DFT results

Crystal  Case  Method  Remark  Incorporation energy (negative if favourable) [eV]
clean GaAs(110) surface  reaction P (adatom) + As (top layer) → P (top layer) + As (adatom) (incorporation of an adatom), 1.35 nm² surface cell  r²SCAN+rVV10  not checked against measurements  -0.15
bare Si(001)-(2×1) surface, biaxial strain +1.5%  reaction S (adatom) + Si (top layer) → S (top layer) + Si (adatom) (incorporation of an adatom), 2.44 nm² surface cell  rev-vdW-DF2//r²SCAN+rVV10  not checked against measurements  0.65
clean GaN(11-20) surface  reaction Si (adatom) + Ga (top layer) → Si (top layer) + Ga (adatom) (incorporation of an adatom), 1.14 nm² surface cell  HSE06-D3(BJ)//r²SCAN+rVV10  not checked against measurements  -2.15
clean GaN(11-20) surface  reaction Mg (adatom) + Ga (top layer) → Mg (top layer) + Ga (adatom) (incorporation of an adatom), 1.14 nm² surface cell  rev-vdW-DF2//r²SCAN+rVV10  not checked against measurements  -0.80
bare Si(001)-(2×1) surface, biaxial strain −3.0%  reaction P (adatom) + Si (top layer) → P (top layer) + Si (adatom) (incorporation of an adatom), 2.22 nm² surface cell  r²SCAN+rVV10  not checked against measurements  -0.50
clean Si(001)-(2×1) with a top layer of Sb  reaction P (adatom) + Sb (top layer) → P (top layer) + Sb (adatom) (incorporation of an adatom), 2.36 nm² surface cell  HSE06-D3(BJ)//r²SCAN+rVV10  not checked against measurements; includes a rearrangement of the surface  -0.85
bare Si(001)-(2×1) surface, biaxial strain −3.0%  reaction C (adatom) + Si (top layer) → C (top layer) + Si (adatom) (incorporation of an adatom), 2.22 nm² surface cell  HSE06-D3(BJ)//r²SCAN+rVV10  not checked against measurements  -0.75
clean InP(110) surface  reaction Si (adatom) + In (top layer) → Si (top layer) + In (adatom) (incorporation of an adatom), 1.47 nm² surface cell  RPBE//r²SCAN+rVV10  not checked against measurements  -1.45
clean AlAs(110) surface  reaction In (adatom) + Al (top layer) → In (top layer) + Al (adatom) (incorporation of an adatom), 1.36 nm² surface cell  rev-vdW-DF2//r²SCAN+rVV10  not checked against measurements  1.04
clean GaAs(110) surface  reaction Al (adatom) + Ga (top layer) → Al (top layer) + Ga (adatom) (incorporation of an adatom), 1.35 nm² surface cell  RPBE//r²SCAN+rVV10  not checked against measurements; includes a rearrangement of the surface  -0.64
clean AlN(11-20) surface  reaction Be (adatom) + Al (top layer) → Be (top layer) + Al (adatom) (incorporation of an adatom), 1.07 nm² surface cell  rev-vdW-DF2//r²SCAN+rVV10  not checked against measurements  -0.61
bare Si(001)-(2×1) surface, biaxial strain +1.5%  reaction N (adatom) + Si (top layer) → N (top layer) + Si (adatom) (incorporation of an adatom), 2.44 nm² surface cell  r²SCAN+rVV10  not checked against measurements; a bare dimer is flat rather than buckled in some state; on this stretched face a flat dimer may be lower  -0.10
bare Si(001)-(2×1) surface, biaxial strain +3.0%  reaction In (adatom) + Si (top layer) → In (top layer) + Si (adatom) (incorporation of an adatom), 2.51 nm² surface cell  r²SCAN+rVV10  not checked against measurements; a bare dimer is flat rather than buckled in some state; on this stretched face a flat dimer may be lower  0.31
bare Si(001)-(2×1) surface, biaxial strain +3.0%  reaction Al (adatom) + Si (top layer) → Al (top layer) + Si (adatom) (incorporation of an adatom), 2.51 nm² surface cell  RPBE//r²SCAN+rVV10  not checked against measurements; a bare dimer is flat rather than buckled in some state; includes a rearrangement of the surface; on this stretched face a flat dimer may be lower  -0.03
bare Si(001)-(2×1) surface, biaxial strain +1.5%  reaction Ga (adatom) + Si (top layer) → Ga (top layer) + Si (adatom) (incorporation of an adatom), 2.44 nm² surface cell  rev-vdW-DF2//r²SCAN+rVV10  not checked against measurements  0.20
clean InN(11-20) surface  reaction Be (adatom) + In (top layer) → Be (top layer) + In (adatom) (incorporation of an adatom), 1.40 nm² surface cell  rev-vdW-DF2//r²SCAN+rVV10  not checked against measurements  -2.39